- gas-phase dissociation PEt⁻ → P⁻ + C2H5: ωB97M-V//ωB97X-D3(BJ) (remark: not checked against measurements) fragmentation energy at 0 K 2.64 eV
- native oxide of molybdenum, modeled as amorphous MoO3 with 4.1 OH per nm², reaction O-H* + Si(nPr)(OMe)3 → O-Si(nPr)(OMe)2* + MeOH (Si(nPr)(OMe)3 = trimethoxy(propyl)silane), A = 1.46 nm² per cell: optB88-vdW//r2SCAN+rVV10 (remark: not checked against measurements; one patch of a glass that a learned potential made) energy change of reaction from isolated reactants to adsorbed products -0.93 eV, ΔE_r for non-interacting reactants going to non-interacting products -0.56 eV, product desorption energy 0.37 eV
- β-MoSi2 (P6222), interstitial Cu: r2SCAN with HSE06 band edges + a hydrogenic model with r2SCAN's band mass (remark: an unsure finite-size correction; a lower state may be missing; less sure for a partly filled d or f shell; this method missed its lab check) (+/0) defect level above the top of the valence band 0.54 eV, (+/0) defect level below the bottom of the conduction band 0.00 eV
- amorphous In-Ga-Zn-O (In:Ga:Zn = 1:1:4), O atom (bonded to 1 In and 3 Zn; 3.32 Å from the defect) at interstitial H (charge -1; as a hydroxyl; nearest metals Zn at 2.2 Å, Zn at 2.7 Å, In at 2.7 Å, Zn at 2.7 Å and Zn at 2.8 Å): DFT-r2SCAN (remark: such values missed their lab check; a learned potential made the glass; it may ionize in a larger cell; metals trap two of the electrons, and in HSE06 such forms are almost never as stable as charge +1) ¹⁷O NMR quadrupolar coupling parameter C_Q 2.93 MHz, electric field gradient asymmetry parameter 0.51
- rutile TiO2, (111) film clamped to the lattice of MoO2, space group C2/c, the ideal rutile cell's axes a ≤ b, single domain at 0 K and fixed strain: DFT (LDA) (remark: the same calculation in r2SCAN+rVV10 missed its lab check; undoped rutile TiO2 comes out much too soft) effective out-of-plane k value over ±1 MV/cm 101, induced OOP polarization at a bias field of 1 MV/cm 8.86 μC cm⁻², energy-storage density W at 1 MV/cm normal to the film 4.37 J/cm³
- Cu (Fm-3m), free-standing (111) slab, 0.62 nm thick,, 3-atomic-layer slab, ordered O adsorption on the top side at a coverage of 9 × 10¹⁴ atoms/cm², conduction along [1-21] at 300 K: PBEsol on rescaled r2SCAN geometries (remark: not checked against measurements; functionals differ widely on its moments) ballistic conductance per unit width for a Fermi level shift of -0.2 eV 5.24 G₀/nm, ballistic conductance per unit width for a Fermi level shift of -0.1 eV 7.17 G₀/nm, ballistic conductance per unit width for a Fermi level shift of +0.1 eV 6.06 G₀/nm, ballistic conductance per unit width for a Fermi level shift of +0.2 eV 7.10 G₀/nm
- the aqueous cleavage of the Si-H bond of Si(SiH3)2F-H (a cluster model of silicon) by OH⁻, 3 further explicit waters, etchant at 1 mol/L, associative path: ωB97M-V/SMD//B3LYP-D4 (remark: this method missed its lab check; the change with temperature is unreliable) maximum Gibbs energy rise from the reactants or any minimum to a later transition state at 80 °C 53.7 kJ mol⁻¹, log10 of the per-bond transition state theory rate in s⁻¹ at 80 °C in 1 M etchant 4.9
- atomic Cu adsorbed on Al-terminated θ-CuAl2(001) precovered with 6.8 CH3 per nm², in-plane cell area 1.46 nm²: rev-vdW-DF2 (remark: this method missed its lab check on clean surfaces; the surface itself rearranges; the layer rearranges into a higher form than its reference, and a lower one may exist; an adsorbed atom has sunk below the surface) formation energy referenced to solid Cu -0.01 eV, ΔΔE_ads vs. clean surface (positive = weaker binding) -0.41 eV
- reaction Hf(Cp)* → Hf* + (Cp)* on Hf/N-terminated HfN(100): RPBE//rev-vdW-DF2 (remark: this method puts whole depositions too far uphill; the program warned about an electronic state) ΔE_r (each adsorbed species calculated separately) 1.69 eV
- Cl on N's site in a stack of monoclinic ZrO2(010) between TiN(001) electrodes with 5.5 more O per nm², in the interfacial atomic layer of the electrode at interface 1, 5 Ti nearest neighbours, areal density 9.2×10¹³ cm⁻²: DFT-r2SCAN (remark: one site in one model; includes a wider rearrangement of the stack; another form of the defect shifts it differently; only its sign was checked against measurements) electron Schottky barrier shift (positive if the effective work function rises) -0.09 eV
- Cl_P in free-standing monolayer phosphorene: DFT-HSE06 (remark: such sites, shapes and spins missed their lab check) M_tot (spin only, q = 0) 0.0 Bohr magnetons, nearest-neighbour Cl–P distance in charge state 0 2.06 Å, q_Bader(Cl), charge state 0 -0.57 e, M_tot (spin only, q = -1) 1 Bohr magnetons, nearest-neighbour Cl–P distance in charge state -1 2.18 Å, q_Bader(Cl), charge state -1 -0.53 e
- a shorted capacitor of wurtzite AlN (0001) between Ti-ended TiN(111) electrodes, 8 cation planes thick, rock-salt TiN strained to fit the film, abrupt single-domain model: HSE06 band edges on the r2SCAN+rVV10 line-up (remark: this method missed its lab check; sensitive to spin) electron Schottky barrier height with polarization pointing away from the interface 2.21 eV, Schottky barrier for electrons Φ_Bn (P toward the contact) 2.58 eV, hole barrier height for polarization directed away from the interface 3.47 eV, hole barrier Φ_h at the interface with positive bound polarization charge 3.10 eV
- dissociative ionization of gaseous GaF3 into GaF2 + F⁺ + 2 e⁻ by electron impact: PBE0-D3(BJ)//ωB97X-D3(BJ) (remark: not checked against measurements) thermochemical onset at 0 K 22.38 eV
- AlN(0001) with 0.75 ML NH2 + 0.25 ML NH3 on the surface Al atoms, MoF6 adsorbed, A = 1.00 nm² per cell: ωB97M-V//r2SCAN+rVV10 (remark: not checked against measurements; includes a surface proton's move; the polar slab has an unscreened field) adsorption energy of the intact molecule, negative when bound -1.51 eV
- fcc Ir(111) / Al-terminated θ-CuAl2(110) junction, ordered bottom → top, 3:1 lateral supercell, strained ≤2%, close-packed directions in parallel: RPBE (remark: the same calculation in r2SCAN missed its lab check; an idealized interface) interfacial work of adhesion, CuAl2 overlayer on Ir 2.94 J m-2
- reaction SiHF(a) → SiF(a) + H(a) on δ-Ni2Si(100), Ni termination, b < a < c axis convention: rev-vdW-DF2 (remark: this method missed its lab check) activation energy (E_a) relative to the adsorbed reactant state 0.24 eV
- hydroxylated m-ZrO2(-111) with 4.5 × 10¹⁴ bridging OH/cm², reaction O-H* + Hf(NMe2)4 → O-Hf(NMe2)3* + HNMe2 (Hf(NMe2)4 = tetrakis(dimethylamido)hafnium) at a full inhibitor layer of aniline (bound by aniline + OH* → C6H6N* + H2O; 2.3 per nm²), 1.33 nm² slab cell, gas phase at 10 Pa: transition-state theory on HSE06-D3(BJ)//r2SCAN+rVV10 (remark: not checked against measurements; from a constrained structure, not a true saddle; the top may be a constrained point on the way into the layer; with estimated vibrations) Arrhenius E_a of the reaction from the adsorbed state at 250 °C 0.38 eV, log10 of the surface reaction rate constant relative to the adsorbed state, k in s⁻¹, T = 250 °C 8.4, log k_b (base 10, backward reaction, s⁻¹) at 250 °C 9.2, log10 of the reactive uptake coefficient at 250 °C -0.9
- gas-phase reaction MoBr4 + SiH4 → MoHBr3 + SiH3Br: PBE0-D3(BJ) (remark: not checked against measurements; oxidative addition wasn't searched) H_TS − ΣH(separated reactants) at 298 K, one step 82.7 kJ mol⁻¹, single-step activation entropy from isolated reactants at T = 298 K, p = 1 bar -131 J/(mol K)
- hydroxylated m-HfO2(-111) with terminal and bridging OH coverages of 2.3 and 2.3 nm⁻², surface Hf atom (bonded to 6 O, and to N of the adsorbate; 1.8 Å below the adsorbate-free surface's top heavy atom) beside intact adsorbed NH3, coverage = 0.76/nm2: r2SCAN on r2SCAN+rVV10 geometries net Bader charge of the hafnium atom in the ground state 2.65 e, Bader charge on Hf in the core-hole state, including the charge of the hole 2.79 e
- Al3V (I4/mmm), interstitial C, D022 structure: r2SCAN + defect scattering theory (remark: not checked against measurements; only the initial slope, as a whole at.% may add far less; may not be converged with the cell's size) isotropic average of the dilute-limit defect resistivity per at.% 115 μΩ cm per at.%, dilute-limit defect resistivity per at.% for current along a 122 μΩ cm per at.%, specific residual resistivity along the c axis (dilute limit) 100 μΩ cm per at.%
- zinc blende GaN with Zn on 25% of the cation sites and Si on 25% of the cation sites, stress-free, one quasi-random Ga24Zn12Si12N48 cell: r2SCAN+rVV10 (remark: not checked against measurements) unit-cell dimension a 4.424 Å
- Pca2₁ HfO2 with 3.12% Ca on cation sites, compensated by vacancies on 1.56% of O sites, (001) film under +2% biaxial strain, one quasirandom Hf31CaO63 supercell, lowest of the unconstrained polarization-reversal paths found, 32 f.u. reversed: DFT-r2SCAN (remark: not checked against measurements; the path passes a structure below both polar states; its saddle is one of uniform reversal) polarization switching barrier 11.0 meV per formula unit
- aqueous oxidation of the Si-Si bond of Si(GeH3)2(OH)-SiH3 (a cluster model of SiGe) by peracetic acid, extra explicit H2O: 3, etchant: 1 mol/L, reaction type: multistep oxidation: PBE0-D3(BJ)/SMD//B3LYP-D4 (remark: this method missed its lab check; the change with temperature is unreliable) log10 of the per-bond transition state theory rate in s⁻¹ at 80 °C in 1 M etchant -0.5
- electron ionization of gaseous BaBr with loss of a neutral bromine atom to leave Ba⁺ + 2e⁻: ωB97M-V//ωB97X-D3(BJ) (remark: not checked against measurements) thermochemical onset at 0 K 9.11 eV